Calculated properties

Calculations on a Si dangling bond (backed by one Ge, one O and one Si) near the interface of HfO2/SiO2 on Si0.75Ge0.25(001) strained to Si (0.6 Å into the Si0.75Ge0.25 from interface 1, the upper (001) face of Si0.75Ge0.25 against SiO2, total charge 0, reaction: Si-H → bare Si + H on a nearby anion) with r2SCAN + transition-state theory with a kT/h prefactor (remark: one path at one site in one model; the products have a lower arrangement; the same calculation in HSE06 missed its lab check) yield a log10 of the ZPE-corrected reverse rate constant in s⁻¹ at 125 °C of 11.0 and a log10 of the ZPE-corrected reverse rate constant in s⁻¹ at 400 °C of 12.0.